Calculated properties

* TbCo9Si4 (I4/mcm, No. 140): r2SCAN meta-GGA Im ε_inter at ħω = 0.5 eV 80, Im ε_inter at ħω = 0.75 eV 70, Im ε_inter at ħω = 1 eV 39, Im ε_inter at ħω = 1.25 eV 31, Im ε_inter at ħω = 1.5 eV 27, Im ε_inter at ħω = 2 eV 19
* Hf2IrAu (P4/mmm): r2SCAN meta-GGA Im ε_inter at ħω = 0.5 eV 61, Im ε_inter at ħω = 0.75 eV 65, Im ε_inter at ħω = 1 eV 49, Im ε_inter at ħω = 1.25 eV 30, Im ε_inter at ħω = 1.5 eV 16, Im ε_inter at ħω = 2 eV 8.3
* MgCuAl3 (P21/m, No. 11): r2SCAN meta-GGA Im ε_inter at ħω = 3 eV 11, Im ε_inter at ħω = 5 eV 3.2
* Sr2HfPd3Sb4 (P-4m2, No. 115): r2SCAN meta-GGA Im ε_inter at ħω = 3 eV 12, Im ε_inter at ħω = 5 eV 8.7
* AgAu4Sn (C2/m): r2SCAN meta-GGA Im ε_inter at ħω = 0.5 eV 75, Im ε_inter at ħω = 0.75 eV 70, Im ε_inter at ħω = 1 eV 49, Im ε_inter at ħω = 1.25 eV 29, Im ε_inter at ħω = 1.5 eV 24, Im ε_inter at ħω = 2 eV 14
* ThNiSi (I41md, No. 109): r2SCAN meta-GGA Im ε_inter at ħω = 3 eV 14, Im ε_inter at ħω = 5 eV 8.2
* WNi2Zn (P4/mmm, No. 123): r2SCAN meta-GGA Im ε_inter at ħω = 0.5 eV 46, Im ε_inter at ħω = 0.75 eV 38, Im ε_inter at ħω = 1 eV 33, Im ε_inter at ħω = 1.25 eV 29, Im ε_inter at ħω = 1.5 eV 28, Im ε_inter at ħω = 2 eV 21
* Sc2CoRu (Fm-3m, No. 225): r2SCAN meta-GGA Im ε_inter at ħω = 0.5 eV 30, Im ε_inter at ħω = 0.75 eV 31, Im ε_inter at ħω = 1 eV 40, Im ε_inter at ħω = 1.25 eV 34, Im ε_inter at ħω = 1.5 eV 22, Im ε_inter at ħω = 2 eV 17
* Sc2Sn5 (Pmmn): r2SCAN meta-GGA Im ε_inter at ħω = 3 eV 17, Im ε_inter at ħω = 5 eV 8.2
* UPTe (I4/mmm): r2SCAN meta-GGA Im ε_inter at ħω = 0.5 eV 26, Im ε_inter at ħω = 0.75 eV 22, Im ε_inter at ħω = 1 eV 24, Im ε_inter at ħω = 1.25 eV 22, Im ε_inter at ħω = 1.5 eV 21, Im ε_inter at ħω = 2 eV 13
* Sc2CoNiGa4 (Amm2, No. 38): r2SCAN meta-GGA Im ε_inter at ħω = 0.5 eV 50, Im ε_inter at ħω = 0.75 eV 29, Im ε_inter at ħω = 1 eV 20, Im ε_inter at ħω = 1.25 eV 23, Im ε_inter at ħω = 1.5 eV 24, Im ε_inter at ħω = 2 eV 18
* ScZnAl (P63/mmc, No. 194): r2SCAN meta-GGA Im ε_inter at ħω = 3 eV 11, Im ε_inter at ħω = 5 eV 12
* CaSc2Ga4 (Immm, No. 71): r2SCAN meta-GGA Im ε_inter at ħω = 0.5 eV 30, Im ε_inter at ħω = 0.75 eV 25, Im ε_inter at ħω = 1 eV 20, Im ε_inter at ħω = 1.25 eV 28, Im ε_inter at ħω = 1.5 eV 22, Im ε_inter at ħω = 2 eV 14
* Ca2MgGeN (P4/mmm, No. 123): r2SCAN meta-GGA Im ε_inter at ħω = 3 eV 13, Im ε_inter at ħω = 5 eV 7.9
* Zr8O2N (P-3m1, No. 164): r2SCAN meta-GGA Im ε_inter at ħω = 3 eV 11, Im ε_inter at ħω = 5 eV 7.6
* Sc8As3P3S (R-3m): r2SCAN meta-GGA Im ε_inter at ħω = 3 eV 10, Im ε_inter at ħω = 5 eV 8.2